Calculated properties

## V_O–2H complex in amorphous InGaZnO4 (quench rate 270 K/ps), averaged over sites
HSE06 + transition-state theory with r²SCAN prefactors results
remark: a learned potential made the glass; not checked against measurements
log10 of the lowest-barrier hop rate per second, two H on metals → one H on metal + hydroxyl, charge 0, 100 °C: -3.2
log10 of the lowest-barrier hop rate per second, two H on metals → one H on metal + hydroxyl, charge 0, 250 °C: 1.5
log10 of the lowest-barrier hop rate per second, two H on metals → one H on metal + hydroxyl, charge 0, 400 °C: 4.2